Simulation summary

- strontium hafnium oxide SrHfO3 [Cmcm]: DD-RSH-CAM computed largest spacing between adjacent energy levels near the Fermi level 7.047 eV, computed HOMO-LUMO gap 7.047 eV; vs observed: SrHfO3 (cubic perovskite, Pm-3m): band gap 6.1 eV
- stannite Cu2ZnGeS4: HSE06 computed largest spacing between adjacent energy levels near the Fermi level 1.658 eV, computed HOMO-LUMO gap 1.658 eV; vs observed: band gap 2.25 eV (stannite, 300 K, direct)